Crystal	Method	Breaking Zr-C bond distance at the TS [Å]	Magnitude of the imaginary frequency at the transition state in the rigid-slab approximation [1/cm]	net Bader charge of the adsorbate at the transition state [e]	ZPVE correction to the forward barrier height [eV]
surface step Zr(C2H5)F3* → ZrF3* + C2H5* on Al-terminated ZrAl3(110) with the D0₂₃ structure	rev-vdW-DF2	3.88	128	-1.52	-0.04